[DFT (r2SCAN)] CsPdBr3 (C2/m, no. 12), (010) surface, 16.1 Å film: electron affinity = 4.83 eV
[hybrid DFT (HSE06)] Na2BaSiSe4 (I-42m, no. 121), (100) surface, 11.1 Å film: electron affinity = 3.19 eV